Simulation summary

Li2In2Se3S (C2) was studied in DFT-HSE06, where its calculated E_g equals 2.71 eV. FeIr (Pnma) was studied in DFT-r2SCAN, where its d_NN(Fe–Ir) equals 2.61 angstrom. Within r2SCAN shifted to the HSE06 gap, K2ZrWN4 (I-4) is found to have a threshold energy for direct absorption of 1 per micrometer of 3.56 eV, a calculated absorption edge offset above E_g of 0.05 eV, a threshold energy for direct absorption of 10 per micrometer of 3.76 eV, a coefficient of direct absorption for 589 nm light of 0.00 per μm and an ideal solar cell efficiency η (thickness L = 0.5 μm, direct absorption) of 1.0 %. Y3Mg3CuZnAl (P-6) was studied in DFT-r2SCAN, where its 4d orbital population per Y atom (occupied states) equals 2.4, its yttrium 4d band centre (filled states only, Fermi level at zero) equals -1.38 eV, its 3d orbital population per Cu atom (occupied states) equals 9.8, its copper 3d band centre (filled states only, Fermi level at zero) equals -3.03 eV, its 3d orbital population per Zn atom (occupied states) equals 9.9 and its zinc 3d band centre (filled states only, Fermi level at zero) equals -7.09 eV. Tl(NO3)2 (P1) was studied in r2SCAN shifted to the HSE06 gap, where its threshold energy for direct absorption of 1 per micrometer equals 4.03 eV, its calculated absorption edge offset above E_g equals 0.38 eV, its threshold energy for direct absorption of 10 per micrometer equals 4.58 eV, its coefficient of direct absorption for 589 nm light equals 0.00 per μm and its ideal solar cell efficiency η (thickness L = 0.5 μm, direct absorption) equals 0.0 %. Within DFT-r2SCAN, Sc8As3PS3 (R-3m) is found to have an E_form of -1.71 eV per atom. ZnMnTe2 (P-4m2) was studied in DFT-r2SCAN, where its ⟨μ_spin(Mn)⟩ including induced moments equals 4.86 μB. Y3Te2Se (I4/mmm) was studied in r2SCAN+rVV10, where its interband part of Im ε(ω) at a photon energy of 3 eV equals 2.2 and its interband part of Im ε(ω) at a photon energy of 5 eV equals 9.0.